Computed values

wz-AlN:Sc (33.3 at.% of cations) with Sc in unbroken [0001] columns, zero stress, Al32Sc16N48 supercell, homogeneous polarization switching via the layered hexagonal phase by HSE06 on r2SCAN+rVV10 geometries => theoretical band gap (at the transition state) 2.6 eV
180° DW on (110) in tetragonal PbTiO3 by HSE06 on r2SCAN+rVV10 geometries (remark: not checked against measurements) => theoretical band gap (of a single domain, on the supercell's k-mesh) 2.9 eV, theoretical band gap (with the walls, on the supercell's k-mesh) 2.9 eV, valence band edge relative to a single domain's -0.04 eV, conduction band edge relative to a single domain's -0.04 eV
polar orthorhombic ZrO2 (space group 29) with a cation-site Ce fraction of 6.25%, (001) film, -1% biaxial strain, Zr30Ce2O64 SQS cell, homogeneous polarization switching via the tetragonal phase by HSE06 on r2SCAN+rVV10 geometries => theoretical band gap (at the transition state) 4.2 eV
rutile TiO2 with 4 Sc for Ti and 4 Ta for Ti in 8 formula units, lowest arrangement found, stress-free, space group P-421m by PBEsol (remark: not checked against measurements) => theoretical band gap 3.1 eV
wurtzite GaN with Sc on 50% of the cation sites, (0001) film at +3% biaxial strain, one quasi-random Ga24Sc24N48 cell by PBEsol (remark: the same calculation in HSE06 missed its lab check) => theoretical band gap (counting any defect levels) 2.0 eV
tetragonal (P42/nmc) HfO2 doped with 6.25 at.% Ti (cation basis), epitaxially strained to the (111) plane of the polar phase at -3% biaxial strain, in its own lowest-energy orientation, single Hf30Ti2O64 SQS by HSE06 on r2SCAN+rVV10 geometries (remark: not checked against measurements; the tetragonal cell is distorted, and is tetragonal only on average) => theoretical band gap (counting any defect levels) 5.1 eV
layered hexagonal (held flat) Al0.67Sc0.33N with B on 8.33% of the cation sites, clamped to the wurtzite phase's (0001) plane at +3% biaxial strain, one quasi-random Al28Sc16B4N48 cell by HSE06 on r2SCAN+rVV10 geometries (remark: this method missed its lab check) => theoretical band gap (counting any defect levels) 2.8 eV
90° head-to-tail DW on (011) in o-Hf0.75Zr0.25O2 (Pca2_1), a twin that exchanges b and c, by the operation (-a,c,b), cations ordered with one Zr in each 12-atom cell by HSE06 on r2SCAN+rVV10 geometries (remark: not checked against measurements) => theoretical band gap (of a single domain, on the supercell's k-mesh) 5.8 eV, theoretical band gap (with the walls, on the supercell's k-mesh) 5.4 eV, valence band edge relative to a single domain's 0.10 eV, conduction band edge relative to a single domain's -0.28 eV, size of the potential step across the wall 0.39 eV
tetragonal (P42/nmc) ZrO2 doped with 6.25 at.% Ge (cation basis), epitaxially strained to the (001) plane of the polar phase at 0% biaxial strain, in its own lowest-energy orientation, single Zr30Ge2O64 SQS by r2SCAN+rVV10 (remark: not checked against measurements) => theoretical band gap (counting any defect levels) 4.8 eV
polar orthorhombic Hf0.5Zr0.5O2 (space group 29) with a cation-site Ge fraction of 6.25%, epitaxially strained to the (001) plane of the polar phase at -1% biaxial strain, in its own lowest-energy orientation, single Hf15Zr15Ge2O64 SQS by HSE06 on r2SCAN+rVV10 geometries (remark: not checked against measurements) => theoretical band gap (counting any defect levels) 5.5 eV
anatase TiO2 with 1 Zr for Ti in 8 formula units, (001) film at 0% biaxial strain, space group P-42m by PBEsol (remark: not checked against measurements) => theoretical band gap 2.1 eV
Be/Sn co-substituted wurtzite GaN with cation-site fractions of 4.17% Be and 4.17% Sn, unstressed, disorder represented by a single Ga44Be2Sn2N48 quasirandom cell by r2SCAN+rVV10 (remark: the same calculation in HSE06 missed its lab check) => theoretical band gap (counting any defect levels) 2.1 eV